formula & case & theory & remark & result \\
\hline
an O vacancy with added N near the interface of amorphous Al2O3 on amorphous InGa3Zn2O8 & 0.8 Å into the amorphous InGa3Zn2O8 from interface 2 & HSE06 & one site in one model; a lower structure may be missing; includes a wider rearrangement of the stack; not checked against measurements & energy required to remove the N atom to a free neutral atom at fixed defect charge +2 1.08 eV; dissociation energy for release of a free N atom, E_F = E_VBM of a-InGa3Zn2O8 4.07 eV \\
O vacancy with added N near the amorphous SiO2/amorphous InGaZnO4 interface & within non-crystalline InGaZnO4, 2.2 Å from interface no. 1 & HSE06 & one site in one model; includes a wider rearrangement of the stack; not checked against measurements & energy required to remove the N atom to a free neutral atom at fixed defect charge +1 3.32 eV \\
O vacancy with added N near the amorphous Al2O3/amorphous InGaZnO4 interface & within non-crystalline Al2O3, 2.0 Å from interface no. 1 & HSE06 & one site in one model; includes a wider rearrangement of the stack; not checked against measurements & energy required to remove the N atom to a free neutral atom at fixed defect charge +1 4.08 eV; energy required to remove the N atom to a free neutral atom at fixed defect charge 0 4.54 eV \\
O vacancy with added N near the amorphous Al2O3/amorphous In3GaZn2O8 interface & within non-crystalline In3GaZn2O8, 0.4 Å from interface no. 1 & HSE06 & one site in one model; not checked against measurements & energy required to remove the N atom to a free neutral atom at fixed defect charge +1 2.88 eV; energy required to remove the N atom to a free neutral atom at fixed defect charge 0 3.81 eV \\
O vacancy with added N near the amorphous Al2O3/amorphous InGaZn4O7 interface & within non-crystalline Al2O3, 0.2 Å from interface no. 1 & HSE06 & one site in one model; not checked against measurements & energy required to remove the N atom to a free neutral atom at fixed defect charge 0 4.79 eV \\
an O vacancy with added N near the interface of orthorhombic Hf0.5Zr0.5O2(100) on amorphous SiO2 & 0.3 Å into the orthorhombic Hf0.5Zr0.5O2 from interface 1 & HSE06 & one site in one model; includes a wider rearrangement of the stack; not checked against measurements & energy required to remove the N atom to a free neutral atom at fixed defect charge +2 1.70 eV; energy required to remove the N atom to a free neutral atom at fixed defect charge +1 4.25 eV \\
O vacancy with added N near the amorphous HfO2/amorphous InGa3Zn2O8 interface & within non-crystalline HfO2, 0.1 Å from interface no. 2 & r2SCAN & one site in one model; not checked against measurements & energy required to remove the N atom to a free neutral atom at fixed defect charge 0 3.99 eV \\
O vacancy with added N near the interface of monoclinic HfO2(001) on amorphous SiO2 & 0.2 Å from interface 1, on the monoclinic HfO2 side & HSE06 & one site in one model; the defect moves or rebonds away from this site; includes a wider rearrangement of the stack; not checked against measurements & energy required to remove the N atom to a free neutral atom at fixed defect charge +2 1.38 eV \\
O vacancy with added N near the amorphous HfO2/amorphous InGaZn4O7 interface & within non-crystalline HfO2, 0.2 Å from interface no. 1 & r2SCAN & one site in one model; the defect moves or rebonds away from this site; a lower structure may be missing; includes a wider rearrangement of the stack; not checked against measurements & energy required to remove the N atom to a free neutral atom at fixed defect charge +2 0.37 eV; dissociation energy for release of a free N atom, E_F = E_VBM of a-InGaZn4O7 0.93 eV; binding energy of N relative to a free N atom (positive if bound), Fermi level at midgap of amorphous InGaZn4O7 0.37 eV \\
near-interface O vacancy with incorporated N in the HfO2/Si(001) stack & 0.3 Å into the amorphous HfO2 from interface 1, the upper (001) face of Si against HfO2 & HSE06 & one site in one model; includes a wider rearrangement of the stack; not checked against measurements & energy required to remove the N atom to a free neutral atom at fixed defect charge +1 7.85 eV \\
O vacancy with added N near the amorphous HfO2/amorphous In2O3 interface & within non-crystalline In2O3, 1.3 Å from interface no. 1 & r2SCAN & one site in one model; a nearby site is lower; a lower state of another sort isn't counted; a lower structure may be missing; includes a wider rearrangement of the stack; an unsure charge correction; not checked against measurements & dissociation energy for release of a free N atom, E_F = E_VBM of a-In2O3 5.57 eV; binding energy of N relative to a free N atom (positive if bound), Fermi level at midgap of amorphous In2O3 4.45 eV; detachment energy of nitrogen as a free atom when the Fermi level lies at the conduction band edge of amorphous In2O3 3.33 eV \\
O vacancy with added N near the amorphous Al2O3/amorphous SiO2 interface & within non-crystalline Al2O3, 0.6 Å from interface no. 1 & HISS & one site in one model; an unsure charge correction; not checked against measurements & energy required to remove the N atom to a free neutral atom at fixed defect charge +1 4.33 eV \\
O vacancy with one extra N atom near the interface between (001)-oriented bixbyite In2O3 and an amorphous Al2O3 overlayer & within non-crystalline Al2O3, 5.2 Å from interface no. 1 & HSE06 & one site in one model; a nearby site is lower; a lower state of another sort isn't counted; a lower structure may be missing; the passivant doesn't stay bonded at the defect; includes a wider rearrangement of the stack; not checked against measurements & N binding energy E_b (vs. free atom, E_F at the bixbyite In2O3 VBM, positive = bound) 8.85 eV; BE w.r.t. free N atom (positive = bound, midgap E_F in bixbyite In2O3) 6.24 eV \\